Computed values

monoclinic VO3 (#12), (001) slab, top layer a half layer of O, then a half layer of O and 2 O, from the bulk band edges by HSE06 → ionisation energy 8.7 eV